Task: estimate the DFT (LDA) result for the (001) surface of KAl2NbO6 (C2/c) (11.3 Å film) (remark: doubtful: it includes the strain energy of another functional's geometry).
Answer: E$_{surf}$ 1.25 J m⁻²

Q: What does DFT (LDA) give for the (010) face of Mg$_{2}$CdTe$_{3}$ (Cc) (13.7 Å thin film) (remark: doubtful: it includes the strain energy of another functional's geometry)?
A: The E$_{surf}$ is 0.38 J m⁻².

Task: estimate the WC result for the (101) face of YRhPO (P4/nmm) (10.5 Å thin film) (remark: doubtful: it includes the strain energy of another functional's geometry).
Answer: E$_{surf}$ 1.28 J m⁻²

Task: estimate the DFT-r2SCAN result for the (10-10) face of Hf$_{6}$AgSb$_{2}$ (P-62m) (20.0 Å thin film).
Answer: E$_{surf}$ 1.74 J m⁻²

Q: What does PET-OMat-S (machine-learned potential) give for the (110) face of Ga$_{2}$SiSe (I-42d) (6.0 Å thin film)?
A: The E$_{surf}$ is 0.62 J m⁻².

Q: What does HSEsol give for the (010) surface of VHf2NbC4 (C2/m) (6.3 Å film) (remark: doubtful: it includes the strain energy of another functional's geometry)?
A: The E$_{surf}$ is 3.51 J m⁻².

Task: estimate the DFT-r2SCAN result for the (010) face of GaAl$_{4}$AsSb$_{4}$ (Imm2) (10.7 Å thin film).
Answer: E$_{surf}$ 0.68 J m⁻²

Task: estimate the PET-MAD-S 1.6 (machine-learned potential) result for the (110) face of RhPdZnGa (F-43m) (17.0 Å thin film).
Answer: E$_{surf}$ 1.43 J m⁻²